With r2SCAN+rVV10, we obtain for C14H12O8S4 in P-1 a nearest-neighbour C–H distance of 1.09 Å, a nearest-neighbour C–O distance of 1.21 Å, a smallest carbon–carbon separation d_min of 1.35 Å and a nearest-neighbour C–S distance of 1.74 Å. With r²SCAN, we obtain for La₅Pd₅Zn₂ in C2/m a nearest-neighbour Pd–Zn distance of 2.56 Å, a smallest palladium–palladium separation d_min of 2.85 Å and a nearest-neighbour La–Pd distance of 2.99 Å. With r2SCAN+rVV10, we obtain for CaGa2I6 in R3 a smallest gallium–gallium separation d_min of 2.38 Å, a nearest-neighbour Ga–I distance of 2.61 Å and a nearest-neighbour Ca–I distance of 3.17 Å. Calculations on CaNi₂Zn₃ in P6/mmm with r²SCAN yield a nearest-neighbour Ni–Zn distance of 2.47 Å and a nearest-neighbour Ca–Ni distance of 3.01 Å. Calculations on Sc₃MgN in C2/m with r²SCAN yield a nearest-neighbour Sc–N distance of 2.21 Å and a nearest-neighbour Sc–Mg distance of 3.18 Å. With r2SCAN+rVV10, we obtain for C₈H₂₄Cl₂S₂Sb₂Sn in P2₁/c a nearest-neighbour C–H distance of 1.09 Å, a nearest-neighbour C–Sb distance of 2.11 Å, a nearest-neighbour Sn–C distance of 2.14 Å, a nearest-neighbour Sb–S distance of 2.32 Å and a nearest-neighbour Sn–Cl distance of 2.63 Å. Calculations on Hf₄Pd₁₅In in P4/mmm with r²SCAN yield a nearest-neighbour Hf–Pd distance of 2.74 Å and a nearest-neighbour Pd–In distance of 2.82 Å. With r²SCAN, we obtain for BaZn₁₁Al in C2/m a smallest zinc–zinc separation d_min of 2.58 Å, a nearest-neighbour Zn–Al distance of 2.60 Å and a nearest-neighbour Ba–Zn distance of 3.28 Å. Calculations on U₂Co₂Al in P4/mbm with r²SCAN yield a nearest-neighbour U–Co distance of 2.59 Å and a nearest-neighbour Co–Al distance of 2.66 Å. With r²SCAN, we obtain for LaRuIn₅ in P4/mmm a nearest-neighbour Ru–In distance of 2.77 Å and a nearest-neighbour La–In distance of 3.32 Å. Calculations on SrCa7Mn7TiO24 in R3m with r2SCAN+U yield a nearest-neighbour Mn–O distance of 1.84 Å, a nearest-neighbour Ti–O distance of 1.90 Å, a nearest-neighbour Ca–O distance of 2.60 Å and a nearest-neighbour Sr–O distance of 2.68 Å. With r2SCAN+rVV10, we obtain for YCuSnTe2Se in Cmcm a nearest-neighbour Cu–Se distance of 2.52 Å, a nearest-neighbour Cu–Te distance of 2.62 Å, a nearest-neighbour Y–Se distance of 2.84 Å and a nearest-neighbour Sn–Se distance of 3.14 Å. Calculations on Ga₃Bi in P4mm with r²SCAN yield a smallest gallium–gallium separation d_min of 2.72 Å and a nearest-neighbour Ga–Bi distance of 2.99 Å. Calculations on YZrAu₄Zn₂ in P4/mmm with r²SCAN yield a nearest-neighbour Au–Zn distance of 2.83 Å, a nearest-neighbour Zr–Au distance of 2.83 Å and a nearest-neighbour Y–Au distance of 2.95 Å. Calculations on CdGa2TeSe3 in P1 with r2SCAN+rVV10 yield a nearest-neighbour Ga–Se distance of 2.42 Å, a nearest-neighbour Ga–Te distance of 2.61 Å and a nearest-neighbour Cd–Se distance of 2.65 Å. With r²SCAN, we obtain for NaFeVS₃ in P2₁/m a nearest-neighbour Fe–S distance of 2.20 Å, a nearest-neighbour V–S distance of 2.46 Å and a nearest-neighbour Na–S distance of 2.77 Å. Calculations on RbPd₂Te₃ in R3̄m with r2SCAN+rVV10 yield a nearest-neighbour Pd–Te distance of 2.62 Å and a nearest-neighbour Rb–Pd distance of 3.41 Å. With r2SCAN+U+rVV10, we obtain for KMoCl₆ in C2/c a nearest-neighbour Mo–Cl distance of 2.31 Å and a nearest-neighbour K–Cl distance of 3.18 Å. Calculations on MgTi₂MnIr₂Al₂ in P4̄m2 with r²SCAN yield a nearest-neighbour Ir–Al distance of 2.66 Å, a nearest-neighbour Mn–Al distance of 2.66 Å, a nearest-neighbour Ti–Ir distance of 2.66 Å, a nearest-neighbour Ti–Mn distance of 2.66 Å and a nearest-neighbour Mg–Ti distance of 2.70 Å. Calculations on RbH2PO4 in I-42d with r²SCAN yield a nearest-neighbour H–O distance of 1.20 Å, a nearest-neighbour P–O distance of 1.54 Å and a nearest-neighbour Rb–O distance of 2.96 Å. With r2SCAN+rVV10, we obtain for C₈H₃Cl₃N₂O₂ in P1̄ a nearest-neighbour H–N distance of 1.01 Å, a nearest-neighbour H–O distance of 1.01 Å, a nearest-neighbour C–N distance of 1.16 Å, a nearest-neighbour C–O distance of 1.26 Å, a smallest carbon–carbon separation d_min of 1.38 Å and a nearest-neighbour C–Cl distance of 1.71 Å. With r²SCAN, we obtain for MgPd₃ in Fm3̄m a nearest-neighbour Mg–Pd distance of 2.71 Å and a smallest palladium–palladium separation d_min of 2.71 Å. Calculations on Rb₂K₂HgAs₂ in R3̄m with r2SCAN+rVV10 yield a nearest-neighbour Hg–As distance of 2.49 Å, a nearest-neighbour K–As distance of 3.24 Å and a nearest-neighbour Rb–As distance of 3.55 Å. Calculations on Ba₄SrPd₂ in Ima2 with r²SCAN yield a nearest-neighbour Ba–Pd distance of 3.07 Å and a nearest-neighbour Sr–Pd distance of 3.20 Å. Calculations on Mn₃As₂ in Cmc2₁ with r²SCAN yield a nearest-neighbour Mn–As distance of 2.44 Å. Calculations on Hf₃NbAl₂C₂ in P3m1 with r²SCAN yield a nearest-neighbour Nb–C distance of 2.22 Å, a nearest-neighbour Hf–C distance of 2.24 Å, a nearest-neighbour Nb–Al distance of 2.89 Å and a nearest-neighbour Hf–Al distance of 2.98 Å. With r2SCAN+rVV10, we obtain for ordered TlBr₀.₂Cl₀.₈ in R3̄m a nearest-neighbour Tl–Cl distance of 3.18 Å and a nearest-neighbour Tl–Br distance of 3.29 Å. With r²SCAN, we obtain for AgGaAl in I4mm a nearest-neighbour Ag–Al distance of 2.82 Å and a nearest-neighbour Ga–Al distance of 2.86 Å. With r²SCAN, we obtain for LiBaLaS₃ in Pnma a nearest-neighbour Li–S distance of 2.39 Å, a nearest-neighbour La–S distance of 2.94 Å and a nearest-neighbour Ba–S distance of 3.15 Å. Calculations on CaLa₂ThN₄ in I4/mmm with r²SCAN yield a nearest-neighbour Th–N distance of 2.41 Å, a nearest-neighbour Ca–N distance of 2.58 Å and a nearest-neighbour La–N distance of 2.59 Å. With r²SCAN, we obtain for YCuSi in P-6m2 a nearest-neighbour Cu–Si distance of 2.32 Å and a nearest-neighbour Y–Cu distance of 3.08 Å. Calculations on Ti3Ni2Pd2P4 in Pm with r²SCAN yield a nearest-neighbour Ni–P distance of 2.23 Å, a nearest-neighbour Pd–P distance of 2.34 Å and a nearest-neighbour Ti–P distance of 2.39 Å.